DFT results

Compound & Space group & System & Functional & Remark & Result \\
\hline
cubic Au3Li & Pm-3m & at the lattice parameters of NiAu3 & DFT (PBE) & doubtful & density of electronic states g(E) within roughly 0.2 eV on either side of the Fermi level 0.288 states/eV per atom; Fermi velocity averaged over the Fermi surface 7.377 10⁵ m/s \\
tetragonal ZnPtCd2 & P4/mmm & -1.2% (001) biaxial strain & rev-vdW-DF2 & - & density of electronic states g(E) within roughly 0.2 eV on either side of the Fermi level 0.341 states/eV per atom; Fermi velocity averaged over the Fermi surface 9.734 10⁵ m/s \\
hexagonal PdRuMn6 & P-6m2 & +0.75% (0001) biaxial strain & WC & - & density of electronic states g(E) within roughly 0.2 eV on either side of the Fermi level 1.093 states/eV per atom \\
rhombohedral Ni2PtFe2 & R-3m & - & r2SCAN meta-GGA & - & density of electronic states g(E) within roughly 0.2 eV on either side of the Fermi level 0.811 states/eV per atom; spin polarisation near the Fermi level -64.85 %; largest atomic spin magnetic moment 3.009 μ_B \\
monoclinic Pb2GeSi5 & Cm & - & DFT (PBE) & - & density of electronic states g(E) within roughly 0.2 eV on either side of the Fermi level 0.089 states/eV per atom \\
orthorhombic NiSi & Pmmn & uniaxially strained by -3% along [001] & r2SCAN meta-GGA & - & density of electronic states g(E) within roughly 0.2 eV on either side of the Fermi level 0.252 states/eV per atom; Fermi velocity averaged over the Fermi surface 6.146 10⁵ m/s; E_strain 13.30 meV atom⁻¹; axial stress under uniaxial loading (tensile positive) -12.93 GPa \\
B1 SiC & - & +3% (001) biaxial strain & DFT (PBEsol) & - & density of electronic states g(E) within roughly 0.2 eV on either side of the Fermi level 0.152 states/eV per atom; Fermi velocity averaged over the Fermi surface 5.364 10⁵ m/s; E_strain 18.70 meV atom⁻¹; average in-plane stress (tensile positive) 11.08 GPa \\
HfTi3Si4 & Pm & +1% biaxial strain in the (001) plane & r2SCAN meta-GGA & - & density of electronic states g(E) within roughly 0.2 eV on either side of the Fermi level 0.268 states/eV per atom; E_strain 2.660 meV atom⁻¹; average in-plane stress (tensile positive) 2.930 GPa \\